First-principles data

PBE0-D3(BJ)//ωB97X-D3(BJ) gives the dissociative attachment process e + MoO(NH2)2 → O + Mo(NH2)2⁻ in the gas phase (remark: not checked against measurements; a ground state's spin is unsure) a thermodynamic threshold energy at 0 K of 5.92 eV. r2SCAN-D4//ωB97X-D3(BJ) predicts that dissociative attachment of an electron to an isolated Cr(PF3) molecule yielding PF3⁻ and atomic Cr (remark: not checked against measurements) has a thermodynamic threshold energy at 0 K of 0.38 eV. CCSD(T)//ωB97X-D3(BJ) gives the gas-phase dissociative electron attachment e⁻ + TiH2F → TiHF + H⁻ (remark: not checked against measurements) a thermodynamic threshold energy at 0 K of 2.07 eV. PBE0-D3(BJ)//ωB97X-D3(BJ) gives the gas-phase dissociative electron attachment e⁻ + SiBr3 → SiBr2 + Br⁻ (remark: not checked against measurements) a thermodynamic threshold energy at 0 K of -0.90 eV. r2SCAN-D4//ωB97X-D3(BJ) predicts that the gas-phase dissociative electron attachment e⁻ + MoO2Cl(OMe) → MoO2Cl⁻ + OCH3 (remark: not checked against measurements; a ground state's spin is unsure) has a thermodynamic threshold energy at 0 K of 1.85 eV. CCSD(T)//ωB97X-D3(BJ) predicts that the gas-phase EI fragmentation of Li(allyl) giving [allyl]⁺ + Li + 2e⁻ (remark: not checked against measurements) has a thermodynamic threshold energy at 0 K of 10.25 eV. CCSD(T)//ωB97X-D3(BJ) gives the gas-phase dissociative electron attachment e⁻ + GaMe2Et → GaMeEt⁻ + CH3 (remark: not checked against measurements) a thermodynamic threshold energy at 0 K of 2.17 eV. r2SCAN-D4//ωB97X-D3(BJ) gives the gas-phase dissociative electron attachment e⁻ + SiEt(OMe) → SiEt + OCH3⁻ (remark: not checked against measurements) a thermodynamic threshold energy at 0 K of 3.05 eV. B2GP-PLYP-D3(BJ)//ωB97X-D3(BJ) predicts that the gas-phase dissociative ionization e⁻ + IrCp(C2H4)2 → Ir(C2H4)2 + Cp⁺ + 2 e⁻ (remark: not checked against measurements) has a thermodynamic threshold energy at 0 K of 12.21 eV. B2GP-PLYP-D3(BJ)//ωB97X-D3(BJ) predicts that the gas-phase DEA channel Rh(SiH3)(CO) + e⁻ → Rh(SiH3)⁻ + CO (remark: not checked against measurements; spin-contaminated) has a thermodynamic threshold energy at 0 K of 1.26 eV. r2SCAN-D4//ωB97X-D3(BJ) gives the dissociative attachment process e + MoO2Cl2 → Cl⁻ + MoO2Cl in the gas phase (remark: not checked against measurements) a thermodynamic threshold energy at 0 K of 0.81 eV. r2SCAN-D4//ωB97X-D3(BJ) predicts that the gas-phase dissociative ionization e⁻ + Ga(OiPr) → Ga⁺ + OiPr + 2 e⁻ (remark: not checked against measurements) has a thermodynamic threshold energy at 0 K of 10.19 eV. ωB97M-V//ωB97X-D3(BJ) gives the gas-phase dissociative ionization e⁻ + HfF4(py) → HfF4 + pyridine⁺ + 2 e⁻ (py: pyridine) (remark: not checked against measurements) a thermodynamic threshold energy at 0 K of 10.25 eV. ωB97M-V//ωB97X-D3(BJ) gives the gas-phase dissociative electron attachment e⁻ + BCl2(NHMe) → BCl2 + NHMe⁻ (remark: not checked against measurements) a thermodynamic threshold energy at 0 K of 5.29 eV. r2SCAN-D4//ωB97X-D3(BJ) predicts that the gas-phase dissociative electron attachment e⁻ + RuCpCl → RuCl + Cp⁻ (remark: not checked against measurements) has a thermodynamic threshold energy at 0 K of 2.76 eV. CCSD(T)//ωB97X-D3(BJ) gives the process SiCl3I(g) + e⁻ → SiCl3(g) + I⁺(g) + 2e⁻ (remark: not checked against measurements) a thermodynamic threshold energy at 0 K of 13.32 eV. r2SCAN-D4//ωB97X-D3(BJ) predicts that the gas-phase DEA channel CoH(CO) + e⁻ → CoH⁻ + CO (remark: not checked against measurements; a ground state's spin is unsure) has a thermodynamic threshold energy at 0 K of 1.19 eV. ωB97M-V//ωB97X-D3(BJ) predicts that dissociative ionization of gas-phase MoO2Cl2(AsH3) by electron impact to give MoOCl2(AsH3)⁺ + O + 2e⁻ (remark: not checked against measurements) has a thermodynamic threshold energy at 0 K of 12.84 eV. PBE0-D3(BJ)//ωB97X-D3(BJ) predicts that the gas-phase dissociative ionization e⁻ + MeCHO → HCO + CH3⁺ + 2 e⁻ (parent molecule: acetaldehyde) has a thermodynamic threshold energy at 0 K of 13.55 eV. ωB97M-V//ωB97X-D3(BJ) gives the dissociative attachment process e + GeH2(CF3) → H⁻ + GeH(CF3) in the gas phase (remark: not checked against measurements) a thermodynamic threshold energy at 0 K of 1.47 eV. ωB97M-V//ωB97X-D3(BJ) predicts that the gas-phase dissociative electron attachment e⁻ + BMe(OEt) → B(OEt) + CH3⁻ (remark: not checked against measurements) has a thermodynamic threshold energy at 0 K of 2.22 eV. PBE0-D3(BJ)//ωB97X-D3(BJ) gives the gas-phase dissociative ionization e⁻ + TiCl3(OSiMe3) → TiCl3⁺ + OSiMe3 + 2 e⁻ (remark: not checked against measurements) a thermodynamic threshold energy at 0 K of 13.66 eV. B2GP-PLYP-D3(BJ)//ωB97X-D3(BJ) gives the polar dissociation of an isolated NClBr2 molecule to NBr2⁺ and Cl⁻ by electron impact (remark: not checked against measurements) a thermodynamic threshold energy at 0 K of 7.52 eV. r2SCAN-D4//ωB97X-D3(BJ) predicts that electron attachment to an isolated SiF(OH)2 molecule with dissociation into neutral SiF(OH) and the OH⁻ anion (remark: not checked against measurements) has a thermodynamic threshold energy at 0 K of 1.99 eV.